Computed values

the gas-phase dissociative electron attachment e⁻ + TaOCl → TaO + Cl⁻
functional: CCSD(T)//ωB97X-D3(BJ)
remark: not checked against measurements; a ground state's spin is unsure; lacks the spin-orbit correction
0 K thermochemical threshold energy: 0.82 eV

a-InGaO (In:Ga = 1:5), Ga atom (neighbours O at 1.84, 1.88, 1.92 and 1.92 Å; nearest metal Ga at 2.99 Å; 1.81 Å from the defect) at an O vacancy (charge +1; the missing O was bonded to 3 Ga; nearest metals Ga at 1.8 Å, Ga at 1.8 Å, Ga at 2.1 Å, Ga at 3.6 Å and Ga at 3.7 Å)
functional: HSE06 on r2SCAN geometries
remark: not checked against measurements; a learned potential made the glass; this method's Ga and In couplings were 30 to 70% too small in two measured radicals; the isotropic part lacks core polarization; this form is never the stable one in HSE06
⁶⁹Ga isotropic HFC constant: 145 MHz
⁶⁹Ga principal HFCC (smallest in magnitude): 136 MHz
intermediate-magnitude ⁶⁹Ga A-tensor principal component: 138 MHz
principal ⁶⁹Ga hyperfine coupling constant of largest magnitude: 163 MHz

P-doped silica glass (PSG, atomic P/Si = 1/8, Si₃₂P₄O₇₄ supercell), reaction Si-O + NH3 → Si-NH2 + H-O of one molecule with one Si-O bond, at one 1.65 Å bond picked for a low transition state, with the attacked Si bonded to 4 O, and the leaving O to 1 P and 1 Si at an angle of 153° to the bond
functional: r2SCAN+rVV10
remark: this method missed its lab check on reaction energies; the glass is a bond-switching model
change in Gibbs free energy on reaction at 1 bar per gaseous species and 25 °C: 0.87 eV
change in Gibbs free energy on reaction at 1 bar per gaseous species and 400 °C: 1.47 eV
change in Gibbs free energy on reaction at 1 bar per gaseous species and 900 °C: 2.22 eV

ZrO₂:(Y,Nb) in the polar Pca2₁ phase, on 6.25% and 6.25% of cation sites respectively, stress-free, one quasi-random Zr28Y2Nb2O64 cell, uniform polarization reversal with the polar and spacer layers swapping roles
functional: PBEsol
remark: the same calculation in r2SCAN+rVV10 missed its lab check; real films switch at far lower fields
intrinsic coercive field for forward switching, from the steepest slope of the energy path: 8.5 MV/cm
backward-switching intrinsic E_c, from the steepest gradient of the energy–polarization path: 9.8 MV/cm

wurtzite GaN (P63mc), Cu on Ga's site, charge +1, spin 3/2, about C3v symmetry, nucleus: Ga with 4 N at 1.94 to 1.95 Å, 5.51 Å from the atom with the most spin, mean of 3 alike
functional: HSE06
⁶⁹Ga quadrupole coupling constant: -1.60 MHz
asymmetry parameter η: 0.66
local spin population from Voronoi analysis: -0.001 electrons
N_p↑ − N_p↓ in the atom's PAW sphere: -0.001 electrons

Ta solute at the (101̄2)[12̄10] STGB in hcp Ru, substituting for Ru, 1.46 solute atoms per nm²
functional: LAK + Landauer transport
remark: the same calculation in r2SCAN missed its lab check on pure metals' clean boundaries; may not be converged
excess specific resistance relative to the clean boundary: 0.006 fΩ m²
area-normalized resistance: 0.556 fΩ m²
mean reflection coefficient for electrons: 49.3 %
areal Landauer conductance: 0.8870 ×10¹⁵ S/m²

ZrO₂ (polar orthorhombic Pca2₁) doped with Er on 12.5% of the cation sublattice and charge-balanced by vacancies on 3.12% of O sites, stress-free, one quasi-random Zr28Er4O62 cell
functional: r²SCAN
remark: a more distorted form of the stress-free polar phase is lower
mean static relative permittivity at constant strain: 25.7
static dielectric constant along the long a axis at fixed strain: 21.0
static dielectric constant along b at fixed strain: 25.9
ε_c at fixed strain (static, polar axis): 30.0

ZrP2 (Pnma), r2SCAN structure, axes b < a < c
functional: r2SCAN+SOC
G/A (ballistic) across (111): 0.147 ×10¹⁵ S/m²